{"compound": "CdAlBiTe", "space_group": "Pmn21", "method": "r²SCAN+rVV10", "ρ [g/cm3]": 5.98, "formation energy ΔEcp relative to the most competing phases [meV atom⁻¹]": 10, "cohesion energy [eV atom⁻¹]": 2.77}
{"compound": "Ce2ZrO6", "space_group": "P-3m1", "method": "r²SCAN", "ρ [g/cm3]": 6.85, "formation energy ΔEcp relative to the most competing phases [meV atom⁻¹]": 46, "cohesion energy [eV atom⁻¹]": 7.09}
{"compound": "Ta6Zn7", "space_group": "R-3m", "method": "r²SCAN", "ρ [g/cm3]": 12.92, "formation energy ΔEcp relative to the most competing phases [meV atom⁻¹]": -11, "cohesion energy [eV atom⁻¹]": 4.62, "D(EF) [per eV per atom]": 0.33}
{"compound": "InTe2Se", "space_group": "P21/m", "method": "rev-vdW-DF2", "ρ [g/cm3]": 6.25, "formation energy ΔEcp relative to the most competing phases [meV atom⁻¹]": 48, "D(EF) [per eV per atom]": 0.20}
{"compound": "Cd7ZnNHTe8", "space_group": "P1", "method": "r²SCAN+rVV10", "ρ [g/cm3]": 5.69, "cohesion energy [eV atom⁻¹]": 2.50}
{"compound": "fergusonite neodymium niobate", "method": "r²SCAN", "ρ [g/cm3]": 6.22, "formation energy ΔEcp relative to the most competing phases [meV atom⁻¹]": -95}
{"compound": "Na2Nb4O11", "space_group": "Cc", "expt.": "Na2Nb4O11 (C2/c): density 4.82 g/cm³ (X-ray density)", "method": "r²SCAN", "ρ [g/cm3]": 4.77, "formation energy ΔEcp relative to the most competing phases [meV atom⁻¹]": 6, "cohesion energy [eV atom⁻¹]": 6.29}
{"compound": "ThOs4B4", "space_group": "P42/n", "method": "r²SCAN", "ρ [g/cm3]": 14.91, "formation energy ΔEcp relative to the most competing phases [meV atom⁻¹]": -47, "cohesion energy [eV atom⁻¹]": 7.50, "D(EF) [per eV per atom]": 0.05}